Computed values

hexagonal gallium mononitride, Be_Ga–Fe_Ga pair, charge 0, spin 3, about C1 symmetry, nucleus: Ga with 4 N at 1.94 to 1.96 Å, 3.22 Å from the atom with the most spin by PBEsol on HSE06 geometries (remark: a state with opposed spins is lower; not HSE06's ground state; not a gapped ground state in this method; the isotropic part lacks core polarization) => A_iso(⁶⁹Ga) 9.27 MHz, b(⁶⁹Ga) (axial hf term, A∥ = a + 2b) 1.01 MHz
silver-doped tetragonal Hf0.5Zr0.5O2 (space group P42/nmc) with Ag on 6.25% of its cation sites and compensating vacancies on 4.69% of its O sites, fully relaxed Hf15Zr15Ag2O61 supercell, one special quasi-random structure by r²SCAN+rVV10 (remark: the tetragonal cell is distorted, and is tetragonal only on average) => unit-cell volume per cation site 33.54 Å^3
zincblende indium monophosphide, S_P–v_P pair, charge +1, spin 1/2, about C1 symmetry, nucleus: In with 3 P at 2.56 to 2.60 Å and 1 In at 3.22 Å, with the most spin by PBEsol on HSE06 geometries (remark: this charge is never the stable one; the isotropic part lacks core polarization) => ¹¹⁵In isotropic hyperfine constant 1698 MHz, b(¹¹⁵In) (A∥ = a + 2b) 72.6 MHz
amorphous In-Zn oxide (In:Zn = 1:2), O atom (neighbours In at 2.04 Å (which has 5 O), Zn at 2.06 Å (5 O), Zn at 2.12 Å (4 O), In at 2.13 Å (5 O)), defect-free, quenched sample 2, 1 eV broadening, energy scale calibrated to ZnO's measured peak by r²SCAN with a full core hole (remark: not checked against measurements; a learned potential made the glass) => O K-edge absorption cross section at the 1st of 5 peaks 0.90 Mb, cross section at the 2nd of 5 maxima in the O K-edge NEXAFS 0.96 Mb, O K-edge XANES peak cross-section (peak 3 of 5) 0.87 Mb, O K-edge absorption cross section at the 4th of 5 peaks 0.46 Mb, O K-edge absorption cross section at the 5th of 5 peaks 0.40 Mb
β-Si3N4(0001) substrate with reactive-site densities of 6.0 NH2/nm² and 6.0 NH/nm², reaction N-Si(SiCl3)Cl2* + N2H4 → N-Si(SiCl3)Cl(NHNH2)* + HCl (co-reactant's ligand exchange; following N-H* + Si2Cl6 → N-Si(SiCl3)Cl2* + HCl; the grafted Si is bonded to one NH of the surface; SiCl3 = trichlorosilyl), A = 1.50 nm² per surface cell by transition-state theory on RPBE//r²SCAN+rVV10 (remark: r2SCAN+rVV10 missed its lab check on barriers; a higher saddle may lie on the way) => log10(rate/s⁻¹) per free site from the gas at 1 Torr, 100 °C -8.7, log10(rate/s⁻¹) per free site from the gas at 1 Torr, 200 °C -6.5, log10(rate/s⁻¹) per free site from the gas at 1 Torr, 300 °C -5.0, log10(rate/s⁻¹) per free site from the gas at 1 Torr, 400 °C -3.9
the reaction Al(N(CH3)2)3Br* → Al(N(CH3)2)3* + Br* on Al-terminated D023-ZrAl3(110) by rev-vdW-DF2 (remark: this method puts whole depositions too far uphill) => ΔE_rxn (species adsorbed separately) -0.53 eV
aqueous oxidation of the Si-H bond of Si(OSiH3)(SiH3)2-H (a cluster model of silicon's native oxide) by H2O2 with F⁻, nonconcerted oxidation, 3 additional explicit H₂O, 1 M preformed etchant complex by ωB97M-V/C-PCM//B3LYP-D4 (remark: this method missed its lab check; the change with temperature is unreliable) => log10 of the pseudo-first-order Eyring rate constant per bond in s⁻¹ at 80 °C and 1 mol/L preassociated etchant -2.3
CH4 on Si-terminated Mo3Si(110) with 7.4 preadsorbed CH3 per nm², in-plane cell area 1.35 nm² by rev-vdW-DF2 (remark: this method missed its lab check on clean surfaces; the layer has a lower arrangement that the search missed) => adsorbate binding energy (negative = attractive) -0.12 eV, adsorption energy difference from the bare surface (positive if weaker) 0.02 eV
amorphous InGaZnO4 with 6.9 OH per nm², band of the O-H stretch of hydrogen-bonded OH bonded to In and Zn (one mode per cell) at the reacting site after the step O-H* + O-AlMe2* → (O)2AlMe* + CH4 (earlier: AlMe3 monomer binds at O-H and loses Me as CH4), 1.2 nm² cell by r²SCAN+rVV10 (remark: one small patch, and a learned potential made the glass; the product may have lower forms) => bond length averaged over the stretching bonds 0.970 Å, H···O hydrogen-bond length 2.11 Å
shorted FeCAP made of (001)-oriented Pca21 Hf0.5Zr0.5O2 and (111)-oriented, titanium-terminated TiN electrodes, 8 cation planes, ordered alloy model, TiN in the rock-salt structure strained to fit the film, abrupt interfaces with a single polar domain, P counted from cubic fluorite, top-interface first electrode plane with its metal swapped for Mo, polarized away from the top interface by TASK on r²SCAN+rVV10 geometries (remark: not checked against measurements; the film became distorted at an interface) => E⊥ in the film (normal to the film plane, negative if opposing P) -6.5 MV/cm
hafnium(III) nitride (HfN) [#225], [110] tensile deformation with full transverse and shear relaxation by DFT (r2SCAN) (remark: past the first instability in r2SCAN) => relative change in volume ΔV/V0 under 35% tensile strain 19.9 %, relative change in volume ΔV/V0 under 37.5% tensile strain 22.0 %, relative change in volume ΔV/V0 under 40% tensile strain 24.1 %, relative change in volume ΔV/V0 under 42.5% tensile strain 26.4 %, relative change in volume ΔV/V0 under 45% tensile strain 28.6 %
monoclinic (P21/c) ZrO2 with Sr on 3.12% of the cation sites, compensating vacancies on 1.56% of the O sites and uncompensated vacancies on 3.12% of the O sites, stress-free, one quasi-random Zr31SrO61 cell by DFT-LDA (remark: not checked against measurements; the gap is narrow, which makes responses unsure) => direction-averaged clamped-strain static permittivity 21.0, average ion-clamped dielectric constant ε∞ 6.42, smallest principal static relative permittivity, strain-clamped 17.0, intermediate principal clamped static permittivity ε^S 21.1, highest principal static relative permittivity at constant strain 25.0
Nb on W's site beside F on Se's site in free-standing monolayer 2H-WSe2 by hybrid DFT (HSE06) => stable defect charge q (EF = midgap) 0.00 e, highest thermodynamically stable charge state 0.00 e, smallest stable q (signed) -1 e
pristine GaAs(110), Cl atom (bonded to Ga of the surface) of reacted Si2Cl6 (split into Cl5Si2 (on As) and Cl (on Ga)), areal coverage of 0.74 per square nanometer by r²SCAN ΔSCF on r²SCAN+rVV10 geometries (remark: its lab check passed, but had no case like this; other products may be lower) => Cl 2p3/2 binding energy (referenced to the vacuum level of the adsorbate-free surface, calibrated to one measured line) 202.92 eV
(101) surface of α-cristobalite SiO2 with 4.9 Q³ silanols/nm², band of the Si-O stretch of OH bonded to Si (the lower in wavenumber of 2 such; one mode per cell) at the reacting site after the step Zn-O-H* + Hf(NMe2)4 → Zn-O-Hf(NMe2)3* + HNMe2 (earlier: ZnMe2 binds at O-H and loses Me as CH4, then H2O replaces the grafted group's Me with OH, releasing CH4), in-plane cell area of 1.6 nm² by r²SCAN+rVV10 (remark: the product may have lower forms) => bond length averaged over the stretching bonds 1.630 Å, longitudinal interatomic force constant (Cartesian IFC) of the bond 26.2 eV/Å²
B4 zinc monoxide, Cr_Zn, charge +1, spin 3/2, about Cs symmetry, nucleus: Zn with 4 O at 1.95 to 2.03 Å, 3.29 Å from the atom with the most spin, mean of 2 alike by r²SCAN on HSE06 geometries => quadrupole coupling constant of ⁶⁷Zn 10.6 MHz, Voronoi spin population of the atom 0.006 electrons
O interstitial near the amorphous ZrO2/amorphous Al2O3 interface, located 0.2 Å from interface 2 within a-Al2O3, at q = 0 bonded to 1 Al + 1 O + 2 Zr, at q = -2 bonded to 1 Al + 2 Zr by hybrid DFT (HSE06) (remark: one site in one model) => net spin magnetic moment in charge state -2 0.00 μB, O–Al bond length, the shortest bond of the O atom, in charge state -2 1.928 Å, atomic charge of O in the intrinsic atomic orbital basis, charge state -2 -0.79 e
niobium(IV) carbide (NbC) [#225], vanadium replacing Nb by PBEsol on r²SCAN geometries => V site moment, m(V) 0 μB
the aqueous oxidation of the Ge-Si bond of Ge(SiH3)F2-SiH3 (a cluster model of SiGe) by HO2⁻, 3 further explicit waters, etchant at 1 mol/L, a third alternative to the lowest path found, multistep oxidation by ωB97M-V/SMD//B3LYP-D4 (remark: this method missed its lab check; rough, as a constrained structure stands in for a saddle; ωB97M-V's barriers for Ge and SiGe are far above those from measured etch rates) => effective activation Gibbs energy at 25 °C (maximum rise above the lowest preceding minimum, reactants included) 63.7 kJ mol⁻¹
additional F atom in a-TaC, in one cell, at the highest saddle of the easiest endless path, with nearby atoms Ta 2.13, Ta 2.16, C 2.27, Ta 2.27, C 2.32, Ta 2.34, Ta 2.67 Å away, without zero-point energy by DFT (r2SCAN) (remark: not checked against measurements; for H in metallic glasses such barriers are mostly above the measured ones; a learned potential made the glass) => permeation activation energy (per atom, referenced to gas-phase F2) -0.95 eV
monoclinic HfO2 [P21/c], W on Hf's site next to a vacancy of O, charge +2, spin 1, on the O site with 3 Hf at a mean 2.08 Å, about C1 symmetry, nucleus: W with 6 O at 1.93 to 2.23 Å, part of the defect and with the most spin by r²SCAN on HSE06 geometries (remark: transition-metal guests' couplings missed their lab check; the orbital term is left out, and may be large; the isotropic part lacks core polarization; in a test radical the isotropic part was over 25% off the all-electron value) => anisotropic ¹⁸³W hyperfine coupling constant b (A∥ = a + 2b) 12.6 MHz
mixed OH- and H-terminated Ge(100)-(2×1), one of each on every dimer, OH all on one side of the dimer row, reaction O-H* + Ta(NMe2)5 → O-Ta(NMe2)4* + HNMe2 (first ligand exchange), A = 1.28 nm² per surface cell by r²SCAN+rVV10 (remark: this method missed its lab check on barriers) => Ea from the adsorbed state 0.11 eV, relative energy of the transition state (zero = separated reactants) -0.94 eV, backward barrier from the adsorbed products 1.36 eV, overall activation energy, largest rise from any state to a later one, with desorption included 1.02 eV
C vacancy near the interface of SiO2 on the (11-20) face of 4H-SiC, in 4H-SiC, 6.9 Å from interface 1, site coordinated by 4 Si by TASK (remark: one site in one model; a metastable level in HSE06; the same calculation in HSE06 missed its lab check) => defect level (0/-1) above EV of 4H-SiC 2.62 eV, defect level (-1/-2) above EV of 4H-SiC 2.35 eV
interstitial O in amorphous In-Ga-Zn oxide (In:Ga:Zn = 2:1:2), at a site where it rests at charge 0 as a peroxide ion, with O bonded to Zn at 2.00 Å, In at 2.14 Å, and O bonded to Zn at 1.93 Å, In at 2.27 Å by DD-PBE0 (remark: a learned potential made the glass; not checked against measurements, and a related check on crystals missed; a single hole may be bound too weakly; one site in one model; includes a lasting rearrangement of the glass) => (-/2-) CTL below the CBM 1.12 eV, (-/2-) CTL above the VBM 2.03 eV
amorphous In-Ga-Zn oxide (In:Ga:Zn = 4:1:1), In atom (bonded to 5 O; 3.60 Å from the defect) at interstitial H (charge +1; as a hydroxyl; nearest metals In at 2.5 Å, Zn at 2.5 Å, In at 2.6 Å, In at 2.8 Å and In at 3.0 Å) by DFT (r2SCAN) (remark: not checked against measurements; a learned potential made the glass; without the cell's charged background, about 0.2 eV higher per unit of positive charge; with the core hole its sign may differ) => initial-state In 1s core-level binding energy shift relative to the In average in the defect-free film -0.28 eV, In 1s binding energy shift in the initial-state approximation, relative to the same atom without the defect 0.15 eV
TS of the protolysis Ti(CH3)Cl3(g) + CH3CH(CH3)OH(g) → Ti(CH3CH(CH3)O)(CH3)Cl2(g) + HCl(g), singlet PES by ωB97X-D3(BJ) => breaking Ti–Cl bond length 2.77 Å, MBO(Ti–Cl) for the breaking bond 0.42, breaking H–O bond length 1.33 Å, MBO(H–O) for the breaking bond 0.27, length of the forming Ti–O bond 1.87 Å, Mayer bond order (MBO) of the Ti–O bond being formed 0.77
a-In–Ga–Zn–O with cation ratio In:Ga:Zn = 2:3:1, O atom (bonded to 1 In and 2 Ga; 2.75 Å from the defect) at an O vacancy holding one H (charge -1; as H on metal; the missing O was bonded to 2 In and 2 Ga; nearest metals Ga at 1.8 Å, In at 2.4 Å, Ga at 2.5 Å, In at 3.1 Å and In at 3.3 Å) by LAK on r²SCAN geometries (remark: such values missed their lab check; a learned potential made the glass; it may ionize in a larger cell; metals trap two of the electrons, and in HSE06 such forms are almost never as stable as charge +1) => ¹⁷O C_Q 4.04 MHz
orthorhombic Hf0.5Zr0.5O2 sandwiched between W(001) electrodes with 6.0 additional O atoms/nm², Al on W's site (0.6 Å outside the electrode's outer plane that the polarization points towards; nearest its centre are Al at 0.0 Å, O at 1.8 Å and O at 1.8 Å) in a stack by PBEsol on r²SCAN geometries (remark: atoms' shifts narrowly missed their lab check; one small model of the interface; the stack has a lower, rebuilt form) => initial-state Zr 3d BE shift due to the defect for the atom with the lower of 2 distinct values 3.1 Å from its center 0.19 eV, initial-state ΔBE(Zr 3d) due to the defect (single atom, higher ΔBE of 2 site types 3.1 Å from defect center) 0.43 eV, defect-induced W 4f BE shift in the initial-state approximation (one atom, 3.1 Å from the defect center) -0.09 eV, defect-induced O 1s BE shift in the initial-state approximation (one atom, 3.1 Å from the defect center) 0.11 eV, defect-induced W 4f BE shift in the initial-state approximation (one atom, 3.3 Å from the defect center) -0.25 eV, defect-induced W 4f BE shift in the initial-state approximation (one atom, 3.4 Å from the defect center) 0.18 eV
4H-carborundum, As_Si–H_i pair, h configuration on the Si sublattice, M(q = +2) = 0 μ_B, M(q = +1) = 1 μ_B, with the q = +1 state metastable by hybrid DFT (HSE06) (remark: one charge is never the lowest (negative U); the pair isn't bound at some charges; such values missed their lab check) => lattice relaxation energy in charge state +2, starting from the relaxed structure of charge state +1 2.61 eV
near-interface Si dangling bond (three N neighbours) with an extra S, SiO2 on Si3N4, distance from interface 1 into the amorphous Si3N4: 6.8 Å by hybrid DFT (HSE06) (remark: one site in one model; a nearby site is lower; a lower state of another sort isn't counted; the site was built around H, so may be tight; a lower structure may be missing; the passivant also bonds to other atoms; its rebonding leaves an atom further out short of a bond; not checked against measurements) => S binding energy at fixed charge state q = 0 (free-atom reference, positive = bound) 3.15 eV
Si dangling bond (backed by two Si and one O) with added O near the interface of HfO2/SiO2 on Si(001), depth 0.6 Å in the Si, upper (001) face against SiO2, interface 1 by TASK (remark: one site in one model; shallow levels aren't counted; a lower structure may be missing; the passivant also bonds to other atoms; the defect moves or rebonds away from this site) => stable defect charge at EF − EV = 0, with EV that of Si 1 e, stable charge state with the Fermi level at the conduction band minimum of Si -1 e
clean aluminum (111) surface, ordered monolayer of the alcohol C8H18O (R-OH → RO* + ½ H2, R = octyl) by rev-vdW-DF2 (remark: this kind of calculation missed its lab check) => SAM packing density with the lowest energy per adsorbate (3.63 vs 4.15 vs 4.84) 3.63 molecules/nm²